Simulation summary

HSE06 gives ScOs3B4 (Cmcm) (r2SCAN structure, axes a < c < b) a mean Fermi velocity of 5.24 ×10⁵ m/s.
r2SCAN + SOC predicts that orthorhombic Ba3Sn5 (#63) (r2SCAN structure, axes b < a < c) has a mean Fermi velocity of 3.49 ×10⁵ m/s.
PBEsol gives orthorhombic ScNiSn (#62) (r2SCAN structure, axes b < a < c) a mean Fermi velocity of 4.36 ×10⁵ m/s.
PBEsol gives orthorhombic ReCoB (#62) (r2SCAN structure, axes b < a < c) a mean Fermi velocity of 2.33 ×10⁵ m/s.
HSE06 predicts that tetragonal Au2Be (#139) (r2SCAN structure) has a mean Fermi velocity of 14.7 ×10⁵ m/s.
HSE06 predicts that hexagonal YAgPb (#189) (r2SCAN structure) has a mean Fermi velocity of 4.10 ×10⁵ m/s.
r²SCAN predicts that tetragonal Ca2Au2Pb (#127) (r2SCAN structure) has a mean Fermi velocity of 8.96 ×10⁵ m/s.
r²SCAN predicts that orthorhombic Ag2BiO3 (#52) (r2SCAN structure, axes a < b < c) (remark: its Fermi surface is small, so slight doping could change this greatly) has a mean Fermi velocity of 3.33 ×10⁵ m/s.
LAK predicts that orthorhombic SrIrIn4 (#51) (r2SCAN structure, axes b < c < a) has a mean Fermi velocity of 7.36 ×10⁵ m/s.
HSE06 predicts that rock salt LaTe (r2SCAN structure) (remark: without dispersion, so weakly bound layers or chains may lie too far apart) has a mean Fermi velocity of 8.90 ×10⁵ m/s.
LAK gives La3Pd5Si (Imma) (r2SCAN structure, axes a < c < b) a mean Fermi velocity of 3.33 ×10⁵ m/s.
LAK predicts that NiBi2 (C2/m) (r2SCAN structure, axes b < c < a) has a mean Fermi velocity of 6.15 ×10⁵ m/s.
HSE06 gives rubidium-intercalated graphite (RbC8) (r2SCAN structure, axes a < b < c) a mean Fermi velocity of 8.04 ×10⁵ m/s.
r²SCAN predicts that rhombohedral Bi2Ge3Te6 (#160) (r2SCAN structure) (remark: without dispersion, so weakly bound layers or chains may lie too far apart; its Fermi surface is small, so slight doping could change this greatly; it has a gap, or nearly one, in some functional, so may be no metal) has a mean Fermi velocity of 2.59 ×10⁵ m/s.
LAK gives cubic Sc2Pd (#227) (r2SCAN structure) (remark: it has a gap, or nearly one, in some functional, so may be no metal) a mean Fermi velocity of 1.33 ×10⁵ m/s.
PBEsol gives orthorhombic TaRhTe4 (#31) (r2SCAN structure, axes a < b < c) (remark: without dispersion, so weakly bound layers or chains may lie too far apart) a mean Fermi velocity of 2.67 ×10⁵ m/s.